Relaxed structures from a DFT study of one C atom on free-standing pristine monolayer 1H-WSe2

They can include metastable forms, forms that only their symmetry keeps from distorting, and reference structures, such as a clean host or a free molecule. Many lattices were held, and may come from another functional. Learned potentials proposed many of the starting structures, and made any amorphous part.

A sheet (1 C, 54 Se and 27 W atoms, net moment 2 μB), relaxed in r2SCAN+rVV10:
82
Lattice="14.869 8.5846 0 -14.869 8.5846 0 0 0 17" pbc="T T F"
Se -1.654 1.094 6.673
Se 11.442 6.607 6.673
Se 0.122 15.19 6.671
Se 1.667 0.963 6.842
Se 9.896 9.548 6.842
Se -1.653 12.382 6.842
Se -6.616 3.824 6.866
Se -3.318 3.825 6.852
Se 0.011 3.825 6.852
Se 3.309 3.824 6.866
Se 6.61 3.818 6.871
Se -11.551 6.683 6.852
Se -8.26 6.68 6.876
Se -4.961 6.676 6.876
Se -1.654 6.673 6.871
Se 1.655 6.677 6.876
Se 4.954 6.68 6.876
Se 8.245 6.683 6.852
Se -9.903 9.54 6.865
Se -6.608 9.536 6.876
Se -3.31 9.529 6.865
Se 0.003 9.529 6.865
Se 3.301 9.535 6.876
Se 6.597 9.54 6.866
Se -4.959 12.385 6.852
Se 1.653 12.384 6.852
Se 4.952 12.402 6.871
W -1.651 16.214 7.996
W -0.018 1.885 8.482
W 3.311 1.913 8.519
W -8.265 4.771 8.535
W -4.96 4.764 8.532
W -1.653 4.753 8.518
W 1.654 4.765 8.532
W 4.959 4.771 8.535
W 8.273 4.777 8.518
W -9.916 7.636 8.532
W -6.61 7.631 8.541
W -3.305 7.627 8.534
W -0.001 7.627 8.534
W 3.303 7.631 8.541
W 6.61 7.636 8.532
W 9.939 7.628 8.482
W -8.258 10.495 8.535
W -4.952 10.493 8.532
W -1.653 10.483 8.518
W 1.645 10.492 8.532
W 4.952 10.495 8.535
W 8.252 10.497 8.519
W 11.58 10.47 8.482
W -3.294 13.38 8.481
W -0.012 13.38 8.481
W 3.29 13.361 8.518
W 1.623 16.212 8.481
C 13.216 7.63 10.062
Se 1.641 0.948 10.151
Se -3.299 3.779 10.174
Se -0.008 3.779 10.173
Se 3.306 3.81 10.194
Se 6.623 3.825 10.191
Se -8.269 6.678 10.199
Se -4.954 6.67 10.199
Se -1.653 6.658 10.191
Se 1.648 6.67 10.199
Se 4.963 6.678 10.199
Se 8.294 6.689 10.173
Se -9.917 9.544 10.194
Se -6.605 9.545 10.199
Se -3.299 9.539 10.193
Se -0.007 9.539 10.193
Se 3.298 9.545 10.199
Se 6.61 9.544 10.194
Se 9.921 9.533 10.151
Se -4.929 12.424 10.173
Se -1.653 12.411 10.151
Se 1.623 12.424 10.173
Se 4.939 12.409 10.191
Se 8.257 12.395 10.194
Se 3.269 15.274 10.173
Se -1.654 0.975 10.329
Se 11.545 6.666 10.328
Se 0.017 15.251 10.328

A sheet (1 C, 54 Se and 27 W atoms, net moment 2 μB), relaxed in r2SCAN+rVV10:
82
Lattice="14.869 8.5846 0 -14.869 8.5846 0 0 0 17" pbc="T T F"
Se -1.633 0.943 5.943
Se -6.59 3.805 5.919
Se -3.289 3.814 5.906
Se 0.022 3.813 5.907
Se 3.324 3.805 5.919
Se -11.547 6.666 5.921
Se -8.242 6.666 5.916
Se -4.939 6.668 5.916
Se -1.633 6.665 5.921
Se 1.672 6.668 5.917
Se 4.976 6.666 5.916
Se 8.28 6.666 5.92
Se -13.189 9.526 5.907
Se -9.891 9.527 5.916
Se -6.589 9.527 5.918
Se -3.285 9.527 5.917
Se 0.019 9.527 5.917
Se 3.323 9.527 5.918
Se 6.624 9.528 5.916
Se 9.921 9.525 5.906
Se -8.241 12.389 5.916
Se -4.939 12.386 5.916
Se -1.633 12.388 5.92
Se 1.672 12.386 5.917
Se 4.975 12.389 5.916
Se -3.292 15.242 5.906
Se 0.025 15.243 5.907
W -3.321 1.917 7.57
W 0.054 1.917 7.572
W -8.244 4.759 7.58
W -4.935 4.761 7.579
W -1.633 4.751 7.579
W 1.668 4.762 7.579
W 4.977 4.759 7.579
W -13.205 7.623 7.579
W -9.892 7.621 7.58
W -6.591 7.619 7.58
W -3.288 7.62 7.58
W 0.021 7.62 7.581
W 3.325 7.619 7.581
W 6.625 7.621 7.58
W 9.938 7.623 7.578
W -11.544 10.477 7.579
W -8.242 10.482 7.58
W -4.936 10.48 7.58
W -1.633 10.478 7.581
W 1.67 10.48 7.581
W 4.975 10.483 7.58
W 8.278 10.477 7.578
W -6.589 13.34 7.58
W -3.29 13.343 7.579
W 0.024 13.344 7.579
W 3.323 13.34 7.58
W -1.634 16.163 7.571
Se -6.59 3.804 9.24
Se -3.289 3.809 9.248
Se 0.022 3.809 9.248
Se 3.324 3.804 9.24
Se -11.548 6.667 9.239
Se -8.243 6.665 9.244
Se -4.939 6.667 9.244
Se -1.634 6.663 9.24
Se 1.672 6.667 9.244
Se 4.976 6.666 9.244
Se 8.282 6.667 9.239
Se -13.192 9.528 9.248
Se -9.892 9.528 9.243
Se -6.59 9.527 9.242
Se -3.285 9.526 9.244
Se 0.018 9.527 9.245
Se 3.324 9.527 9.243
Se 6.626 9.528 9.243
Se 9.925 9.527 9.248
Se 13.234 9.526 9.182
Se -8.241 12.389 9.243
Se -4.938 12.387 9.244
Se -1.633 12.388 9.24
Se 1.672 12.387 9.244
Se 4.975 12.39 9.244
Se -3.289 15.245 9.248
Se 0.021 15.245 9.248
C 13.22 9.512 11.094

A sheet (1 C, 54 Se and 27 W atoms, net moment 2 μB), relaxed in r2SCAN+rVV10:
82
Lattice="14.869 8.5846 0 -14.869 8.5846 0 0 0 17" pbc="T T F"
Se -1.653 0.954 6.154
Se 1.648 0.954 6.265
Se -6.611 3.817 6.275
Se -3.303 3.813 6.263
Se -0.002 3.812 6.264
Se 3.305 3.816 6.275
Se 6.609 3.814 6.29
Se -11.564 6.676 6.278
Se -8.262 6.679 6.29
Se -4.958 6.674 6.286
Se -1.653 6.68 6.276
Se 1.651 6.674 6.287
Se 4.955 6.679 6.289
Se 8.258 6.675 6.277
Se 11.566 6.68 6.265
Se -9.916 9.541 6.287
Se -6.609 9.539 6.291
Se -3.307 9.538 6.29
Se 0 9.537 6.29
Se 3.303 9.538 6.29
Se 6.609 9.541 6.286
Se 9.915 9.538 6.264
Se -4.954 12.401 6.287
Se -1.653 12.398 6.276
Se 1.648 12.401 6.287
Se 4.953 12.399 6.29
Se -0.003 15.264 6.266
W -3.249 1.876 7.898
W -0.057 1.876 7.9
W 3.289 1.914 7.937
W -8.258 4.767 7.948
W -4.955 4.754 7.936
W -1.653 4.764 7.931
W 1.649 4.754 7.937
W 4.952 4.767 7.947
W 8.264 4.776 7.948
W -13.223 7.634 7.934
W -9.921 7.631 7.949
W -3.302 7.624 7.947
W -0.005 7.624 7.948
W 6.615 7.631 7.947
W 9.917 7.634 7.932
W 13.216 7.696 7.901
W -1.654 10.496 7.948
W 8.274 10.498 7.936
W -3.294 13.363 7.938
W -0.013 13.362 7.938
W 3.299 13.36 7.949
W -6.608 7.63 7.952
W 3.302 7.63 7.951
W -8.263 10.491 7.952
W -4.957 10.494 7.952
W 1.651 10.494 7.952
W 4.957 10.491 7.951
C -1.654 0.956 9.026
Se 1.603 0.957 9.588
Se -6.6 3.81 9.607
Se -3.283 3.772 9.586
Se -0.023 3.773 9.587
Se 3.294 3.811 9.608
Se 6.609 3.818 9.61
Se -11.579 6.685 9.609
Se -8.264 6.676 9.61
Se -4.952 6.66 9.606
Se -1.654 6.661 9.608
Se 1.646 6.661 9.607
Se 4.958 6.677 9.61
Se 8.273 6.685 9.608
Se 11.59 6.717 9.588
Se -9.93 9.542 9.607
Se -6.609 9.538 9.615
Se -3.304 9.535 9.61
Se -0.003 9.535 9.61
Se 3.304 9.538 9.615
Se 6.625 9.542 9.606
Se 9.961 9.542 9.586
Se -4.947 12.413 9.607
Se -1.654 12.41 9.609
Se 1.64 12.412 9.608
Se 4.955 12.402 9.61
Se -0.028 15.302 9.588
Se 13.217 9.535 10.846

A sheet (1 C, 54 Se and 27 W atoms), relaxed in r2SCAN+rVV10:
82
Lattice="14.869 8.5846 0 -14.869 8.5846 0 0 0 17" pbc="T T F"
Se -1.702 0.981 6.841
Se 1.701 0.983 6.841
Se -6.602 3.811 6.838
Se -3.304 3.831 6.84
Se 3.303 3.833 6.839
Se 6.6 3.812 6.837
Se -0.001 3.886 6.775
Se -11.506 6.643 6.774
Se 11.502 6.641 6.774
Se -8.245 6.671 6.839
Se -4.953 6.68 6.833
Se -1.656 6.694 6.839
Se 1.655 6.695 6.839
Se 4.951 6.681 6.833
Se 8.243 6.671 6.84
Se -9.9 9.53 6.839
Se -6.609 9.533 6.833
Se -3.31 9.54 6.833
Se -0.001 9.547 6.838
Se 3.308 9.541 6.833
Se 6.607 9.533 6.833
Se 9.898 9.529 6.84
Se -4.971 12.388 6.839
Se -1.668 12.392 6.839
Se 1.665 12.393 6.839
Se 4.968 12.388 6.84
Se -0.002 15.206 6.841
W -3.34 1.927 8.5
W 3.339 1.929 8.5
W -0.001 2.074 8.5
W -8.25 4.764 8.5
W -4.955 4.78 8.5
W -1.635 4.783 8.5
W 1.633 4.784 8.5
W 4.953 4.779 8.5
W 8.249 4.762 8.5
W -13.074 7.548 8.5
W 13.07 7.547 8.5
W -9.911 7.608 8.5
W -6.599 7.63 8.5
W -3.31 7.639 8.5
W -0.001 7.644 8.5
W 3.31 7.641 8.5
W 6.596 7.632 8.5
W 9.908 7.607 8.5
C 14.865 8.584 8.5
W -8.254 10.486 8.5
W -4.963 10.482 8.5
W -1.663 10.489 8.5
W 1.661 10.489 8.5
W 4.96 10.482 8.5
W 8.252 10.485 8.5
W -0.001 13.313 8.5
W -3.327 13.362 8.5
W 3.324 13.363 8.5
Se -1.702 0.981 10.159
Se 1.701 0.983 10.158
Se -6.602 3.811 10.162
Se -3.304 3.832 10.161
Se 3.303 3.833 10.161
Se 6.6 3.811 10.162
Se -0.001 3.886 10.225
Se -11.506 6.643 10.226
Se 11.502 6.641 10.226
Se -8.246 6.671 10.161
Se -4.953 6.68 10.167
Se -1.656 6.694 10.16
Se 1.655 6.695 10.16
Se 4.951 6.681 10.167
Se 8.242 6.671 10.16
Se -9.9 9.53 10.16
Se -6.609 9.533 10.167
Se -3.31 9.54 10.167
Se -0.001 9.547 10.162
Se 3.308 9.541 10.167
Se 6.607 9.533 10.167
Se 9.898 9.529 10.161
Se -4.971 12.388 10.16
Se -1.668 12.392 10.16
Se 1.666 12.392 10.16
Se 4.968 12.389 10.159
Se -0.002 15.205 10.158
